[NEVPT2] CaSc2O4 (space group Pnma, No. 62): vertical excitation energy to the ⁴T2 state of Cr(III) = 2.02 eV, E(⁴T_1(F)) of Cr³⁺ = 3.03 eV
[NEVPT2] InAlTeO6 (space group P312, No. 149), ion: Cr3+, site: In: vertical excitation energy to the ⁴T2 state of Cr(III) = 1.56 eV, E(⁴T_1(F)) of Cr³⁺ = 2.47 eV
[NEVPT2] RbScO2 (space group P63/mmc): vertical excitation energy to the ⁴T2 state of Cr(III) = 1.83 eV, E(⁴T_1(F)) of Cr³⁺ = 2.80 eV
[NEVPT2] alpha-LiFeO2-type LiInO2: vertical excitation energy to the ⁴T2 state of Cr(III) = 1.89 eV, E(⁴T_1(F)) of Cr³⁺ = 2.94 eV